ωB97M-V//ωB97X-D3(BJ) predicts that the CuCl⁺ + CO dissociation channel of isolated CuCl(CO)⁺ (remark: not checked against measurements; unsure, as CCSD(T) disagrees) has a dissociation energy at 0 K of 1.63 eV. LAK on r2SCAN geometries predicts that an O atom (bonded to 1 In and 3 Zn; 3.10 Å from the defect) at interstitial H (charge -1; as a hydroxyl; nearest metals Zn at 2.4 Å, Zn at 2.6 Å, Zn at 2.7 Å, Zn at 2.7 Å and Zn at 2.9 Å) in amorphous In-Zn-O with In:Zn = 1:1 (remark: such values missed their lab check; a learned potential made the glass; it may ionize in a larger cell; metals trap two of the electrons, and in HSE06 such forms are almost never as stable as charge +1; includes a lasting rearrangement of the glass) has a quadrupole coupling C_Q of ¹⁷O of -1.49 MHz. r2SCAN+rVV10//rev-vdW-DF2 predicts that Al(C2H5)3Cl* → Al(C2H5)3* + Cl* on Al/Ir-terminated IrAl(110) (remark: the same calculation in rev-vdW-DF2 missed its lab check; a bond is so stretched that an adsorbate may be little more than its pieces) has an activation barrier from the adsorbed reactant of 0.20 eV. RPBE//rev-vdW-DF2 gives HI bound to the silicon-terminated (10-11) face of hexagonal-phase MoSi2 (remark: the same calculation in rev-vdW-DF2 missed its lab check; some starts fell apart, so it may be short-lived) an adsorption energy (negative if bound) of 0.08 eV. HSE06 on r2SCAN+rVV10 geometries gives an isolated slab with 2 metal-atom layers built from bulk ferroelectric Pca21 HfO2 in the (111) orientation (c as the polar axis, uptake of 4 H2O per surface plus transfer of 1 H⁺ from the positive to the negative surface, cell area 45 Å²) (remark: not checked against measurements) a surface energy (mean of both faces, relative to the crystal and free H2O at 0 K) of -0.18 J/m², an energy relative to the bulk monoclinic (P21/c) phase and free H2O at 0 K of -57.0 meV per cation, an energy of the crystal that it was cut from relative to the bulk monoclinic (P21/c) phase of 72.4 meV per cation and an energy change from the bare film (per cell, taking up H2O, negative if favorable) of -7.902 eV. r2SCAN+rVV10 gives the Sn vacancy in free-standing puckered monolayer SnS (remark: one charge is never the lowest in HSE06 (negative U); an unsure charge correction; such values missed their lab check) a transition level above valence band (+2/+1) of -0.19 eV, a transition level below conduction band (+2/+1) of 2.06 eV and a transition level relative to the vacuum level (+2/+1) of -5.14 eV. r2SCAN+rVV10 on r2SCAN geometries gives an extra La atom in hydrogenated amorphous silicon carbide (SiC:H) with 42% H (charge +2, Fermi level at mid-gap, mean over cells' lowest sites) (remark: not checked against measurements; the glass is a bond-switching model; charge or spin leaves the guest in some cells) a solution energy (against bulk La) of 1.61 eV and a solution energy (against a free La atom) of -2.60 eV. scalar-relativistic PBE0 gives an isolated neutral Fe–Hf atom pair (collision treated classically, repulsive wall only, lowest state found, as a function of relative translational energy) (remark: not checked against measurements) a momentum-transfer cross section (at 100 eV) of 3.78 Å², a momentum-transfer cross section (at 300 eV) of 2.53 Å², a momentum-transfer cross section (at 1000 eV) of 1.50 Å² and a momentum-transfer cross section (at 3000 eV) of 0.837 Å². ωB97M-V//ωB97X-D3(BJ) predicts that bond cleavage in isolated SiOF(OH)⁻ giving SiOF⁻ + OH (remark: not checked against measurements) has a dissociation energy at 0 K of 3.30 eV. r2SCAN on HSE06 geometries predicts that a vacancy on the nitrogen sublattice next to a hydrogen interstitial defect (V_N–H_i) in sinoite (disilicon dinitride oxide) (charge -1, spin 1/2, about C1 symmetry, nucleus: Si with 1 O at 1.68 Å, 2 N at 1.78 to 1.80 Å and 1 Si at 2.52 Å, 2.69 Å from the atom with the most spin) (remark: this charge is never the stable one; the isotropic part lacks core polarization) has an isotropic ²⁹Si hyperfine coupling a of -79.2 MHz and an axial ²⁹Si hyperfine coupling b (A∥ = a + 2b) of -17.8 MHz. r2SCAN+rVV10 gives diffusion of the Si self-interstitial along the coincidence interface of Pnma NiSi(010) with two sheets of graphene (graphene strained by 2.4% and 1% to fit a 4:21 surface-cell match at 12.6° rotation) (remark: the same calculation in r2SCAN missed its lab check; an idealized interface) a migration barrier (along [100]) of 0.67 eV and a migration barrier (along [00-1]) of 0.67 eV. detailed balance with unit sticking on r2SCAN+rVV10//rev-vdW-DF2 predicts that SiF2I2 adsorbed on Si-terminated Mo3Si(110) (remark: the same calculation in rev-vdW-DF2 missed its lab check on binding energies; some starts fell apart, so it may be short-lived) has a log10 of the desorption rate constant in s⁻¹ (200 °C) of 0.0, a log10 of the desorption rate constant in s⁻¹ (300 °C) of 2.9 and a log10 of the desorption rate constant in s⁻¹ (400 °C) of 4.9. r2SCAN with HSE06 band edges predicts that C on Ce's site in ceria (CeO2) (Fm-3m) (remark: r2SCAN misplaces the host's 4f levels; the host's gap may be too narrow; the carriers probably lie mostly on the host's atoms) has a transition level above valence band (+4/0) of 1.05 eV and a transition level below conduction band (+4/0) of 2.58 eV. vdW-DF2 gives SiBr4 adsorbed on the clean Cu(111) surface (undissociated, 1.14 molecules/nm²) (remark: the same calculation in r2SCAN+rVV10 missed its lab check; at best metastable, as a reacted form is lower in r2SCAN+rVV10) an adsorption energy (negative if bound) of -0.46 eV. harmonic transition-state theory on r2SCAN+rVV10//rev-vdW-DF2 gives the reaction dmap* → CH3N(CH3)CH2C(CH3)O* + H* on Al-terminated θ-CuAl2(001) (dmap: 1-dimethylamino-2-propoxide) (remark: the same calculation in rev-vdW-DF2 missed its lab check on barriers; the saddle has no imaginary mode on a rigid slab) a log10 of the forward rate constant in s⁻¹ (200 °C) of -5.9, a log10 of the forward rate constant in s⁻¹ (300 °C) of -2.6, a log10 of the forward rate constant in s⁻¹ (400 °C) of -0.2 and a log10 of the backward rate constant in s⁻¹ (300 °C, per site at unit coverages) of 0.5. B2GP-PLYP-D3(BJ)//ωB97X-D3(BJ) predicts that the capture of a free electron by vapor-phase BH2(CO) with dissociation to BH2⁻ + CO (remark: not checked against measurements; a ground state's spin is unsure) has a thermochemical threshold energy at 0 K of 2.06 eV. r2SCAN+rVV10 predicts that a bilayer of α-In2Se3 (fourfold side up) on α-In2Se3 (fourfold side down) in AbBcA AcBbA stacking (ε_biaxial = +2%, registry given bottom first, anions in caps) (remark: not checked against measurements) has an energy relative to AbBcA BaCcB stacking of 111.91 meV per unit cell and an interlayer spacing between the facing atomic planes of 3.910 Å. r2SCAN+rVV10 predicts that a loss peak (mostly the bend of OH bonded to Hf and Si) in the infrared difference spectrum (after less before, reacting groups only, field normal to the surface, 20 cm-1 line width) of the step O-HfCl3* + H2S → O-HfCl2(SH)* + HCl (earlier: HfCl4 binds at O-H and loses Cl as HCl) on α-cristobalite SiO2(101) slab bearing 4.9 single silanols (≡Si-OH) per square nanometer of surface (cell area 1.6 nm²) (remark: such values missed their lab check in r2SCAN+rVV10; the product may have lower forms) has a harmonic wavenumber of 1131 cm-1. B3LYP-D4/C-PCM predicts that the second transition state in the aqueous cleavage of the Si-F bond of Si(OH)3-F by HO2⁻ (keeping its O-O bond) (3 further explicit waters, etchant at 1 mol/L, associative path; at this point: Si-F breaks) has a Si-F distance (bond to the leaving group) of 2.260 Å and a magnitude of the imaginary frequency of 190 cm-1. HSE06 predicts that single missing O atom in a stack of amorphous Ta2O5 between two TiN(001) electrodes with 5.2 further O atoms per nm² (site in the amorphous Ta2O5 film with 2 Ta bonds, 4.4 Å from the electrode's outermost plane at interface 1, 8.6×10¹³ cm⁻²) (remark: one site in one model; includes another atom's leaving its site; includes a wider rearrangement of the stack; not checked against measurements) has a formation energy at the electrode's Fermi level (against O2 molecules) of 3.93 eV, a scavenging energy to move this site's O into the electrode (negative if favourable) (on an inner site of the electrode's N, which is pushed towards the interface or into it) of 4.16 eV, a scavenging energy to move this site's O into the electrode (negative if favourable) (in a vacancy of N that the electrode already has) of -0.34 eV and an energy to move this site's O to the nearer interface (negative if favourable) of 2.84 eV. RPBE on r2SCAN geometries gives Cr substituting for Ru at the unstable stacking fault for [001] slip on the (110) plane of ruthenium aluminide (RuAl) (Pm-3m, No. 221) (remark: not checked against measurements; the straight path's top, though a path that relaxes sideways is lower) a segregation energy (on the site nearest the fault plane, negative if bound) of -0.076 eV and a segregation energy (on the lowest site near the fault, negative if bound) of -0.053 eV. ωB97M-V/SMD//B3LYP-D4 predicts that the third activated complex of the reaction in which HF splits the silicon–oxygen bond of Si(OSiH3)(OH)2-OSiH3 (a cluster mimicking SiO2) in aqueous solution (3 further explicit waters, etchant at 1 mol/L, associative path; at this point: Si-O breaks) has a Si-O Wiberg bond order (bond to the leaving group) of 0.20, an intrinsic atomic orbital charge on the central Si of 1.95 e and an intrinsic atomic orbital charge on the leaving O of -0.86 e. rev-vdW-DF2 gives CHCO on the (10-11) surface of ruthenium a net Bader charge on the adsorbate of -0.94 e, a work function change on adsorption (one adsorbate per 0.93 nm²) of -0.20 eV and a highest harmonic wavenumber of the adsorbate of 2992 cm-1. ωB97M-V/C-PCM//B3LYP-D4 gives the aqueous cleavage of the Zn-O bond of Zn(OH)(H2O)2-OZn(OH)(H2O)2 (a cluster model of an oxide of In, Ga, Zn or Sn, such as IGZO or ITO) by HO2⁻ (keeping its O-O bond) (3 additional explicit H₂O, etchant at 1 mol L⁻¹, path starting with binding of the new group at the metal center) (remark: this method missed its lab check; includes the metal's uptake of water; the metal may hold too few waters; forms with a further bridge, which can be much lower, were left out) a Gibbs energy of the reactant complex relative to the separated reactants (25 °C) of -48.4 kJ/mol, a Gibbs energy of the first transition state relative to the separated reactants (Zn-O forms and H transfer, 25 °C) of -29.9 kJ/mol, a Gibbs energy of the intermediate relative to the separated reactants (with the bond whole and a new group other than water on the metal, 25 °C) of -43.6 kJ/mol, a Gibbs energy of the second transition state relative to the separated reactants (Zn-O breaks, 25 °C) of -18.2 kJ/mol and a Gibbs energy of the product complex relative to the separated reactants (25 °C) of -27.4 kJ/mol. r2SCAN+rVV10 predicts that O-deficient, Sm-doped monoclinic HfO2 (P21/c), 6.25% of cation sites holding Sm and 1.56% of O sites empty for charge neutrality (unstressed, disorder represented by a single Hf30Sm2O63 quasirandom cell) has a monoclinic angle of 99.2 degrees and a volume per cation site of 34.94 Å³. scalar-relativistic ωB97M-V gives an isolated pair of neutral N and Hf atoms (lowest electronic state found, relative to the separate atoms) (remark: not checked against measurements) an interaction energy (0.2 Å apart) of 8008.4 eV, an interaction energy (0.25 Å apart) of 4873.1 eV, an interaction energy (0.3 Å apart) of 3169.2 eV, an interaction energy (0.35 Å apart) of 2129.2 eV, an interaction energy (0.4 Å apart) of 1466.0 eV and an interaction energy (0.45 Å apart) of 1037.2 eV. harmonic transition-state theory on optB88-vdW//rev-vdW-DF2 gives the surface reaction SiH2N(CH3)2_ads → SiHN(CH3)2_ads + H_ads on single-crystal Mo(321) (remark: the same calculation in rev-vdW-DF2 missed its lab check on barriers) a log10 of the forward rate constant in s⁻¹ (200 °C) of 12.4, a log10 of the forward rate constant in s⁻¹ (300 °C) of 12.5, a log10 of the forward rate constant in s⁻¹ (400 °C) of 12.7 and a log10 of the backward rate constant in s⁻¹ (300 °C, per site at unit coverages) of 7.6. HSE06 on r2SCAN geometries gives an O atom (bonded to 1 In, 1 Ga and 1 Zn; 2.77 Å from the defect) at an O vacancy holding two H (charge +2; as one H on metal and a hydroxyl; the missing O was bonded to 2 Ga and 2 Zn; nearest metals Ga at 1.8 Å, Ga at 1.9 Å, Zn at 2.6 Å, Zn at 3.4 Å and Zn at 3.6 Å) in low-density non-crystalline InGaZnO4 (mass density 5.24 g/cm³) (remark: such values missed their lab check; a learned potential made the glass; includes a lasting rearrangement of the glass) a quadrupole coupling C_Q of ¹⁷O of 5.61 MHz. ωB97M-V/SMD//B3LYP-D4 gives the OH⁻-induced splitting of the Si–N bond of the water-solvated silicon nitride cluster Si(NHSiH3)3-NH2 (3 additional explicit H₂O, etchant at 1 mol L⁻¹, associative reaction path) (remark: this method missed its lab check; ωB97M-V's Si-N barriers are far below those from measured etch rates) a gas-phase electronic part of the Gibbs energy barrier at 25 °C of -81.3 kJ/mol, a continuum solvation part of the Gibbs energy barrier at 25 °C of 64.0 kJ/mol, a zero-point part of the Gibbs energy barrier at 25 °C of 12.8 kJ/mol, a thermal enthalpy part of the Gibbs energy barrier at 25 °C of -2.9 kJ/mol and an entropic (-TΔS) part of the Gibbs energy barrier at 25 °C of 61.1 kJ/mol. HSE06 (relaxed in HSE06) + transition-state theory with r2SCAN prefactors predicts that H at an interstitial site in amorphous In-Ga-Zn oxide (In:Ga:Zn = 1:1:4 at. ratio) (averaged over sites) (remark: a learned potential made the glass; not checked against measurements) has a log10 of the lowest-barrier hop's rate per second (charge +1, the proton moves to another O, at 100 °C) of 5.8, a log10 of the lowest-barrier hop's rate per second (charge +1, the proton moves to another O, at 250 °C) of 7.9 and a log10 of the lowest-barrier hop's rate per second (charge +1, the proton moves to another O, at 400 °C) of 9.1. HSE06 (relaxed in HSE06) gives the self-trapped-hole peroxide state (q = +2) in a-In-Ga-Zn-O with In:Ga:Zn = 5:1:6 (on atoms within a few Å of an O site at the top of the valence band, originally bonded to Ga at 1.88 Å, Zn at 2.00 Å, In at 2.15 Å, Zn at 2.17 Å) (remark: a learned potential made the glass; not checked against measurements, and a related check on crystals missed; one site in one model; includes a lasting rearrangement of the glass) a transition level below conduction band (+2/0) of 1.34 eV, a transition level below conduction band (+2/+1) of 0.73 eV, a transition level above valence band (+2/0) of 0.88 eV and a transition level above valence band (+2/+1) of 1.48 eV. rev-vdW-DF2 predicts that the reaction Ta(N(CH3)2)5(g) + 4 SiH2I2(g) → TaSi2(s) + 2 SiI4(g) + 5 HCN(g) + 13/2 H2(g) + 5 CH4(g) (remark: this method missed its lab check, putting depositions too far uphill) has an electronic reaction energy of 5.76 eV, a reaction free energy with each gas at 1 bar (200 °C) of -4.29 eV, a reaction free energy with each gas at 1 bar (300 °C) of -6.09 eV and a reaction free energy with each gas at 1 bar (400 °C) of -7.89 eV.